DFT results

| Formula | Space group | Case | Method | out-of-plane strain ε⊥ for the (001) orientation [%] |
|---|---|---|---|---|
| TiCd | P4/nmm, tetragonal | +1% isotropic strain within the (001) plane | DFT-PBEsol | -0.977 |
| YNi2B2C | I4/mmm, tetragonal | -3% isotropic strain within the (001) plane | DFT-PBEsol | 2.747 |
| Ge2SiC | P-4m2, tetragonal | -3% isotropic strain within the (001) plane | DFT-r2SCAN | 1.932 |
| Ga2AlBN4 | P-42m, tetragonal | +1.5% isotropic strain within the (001) plane | DFT-PBEsol | -1.540 |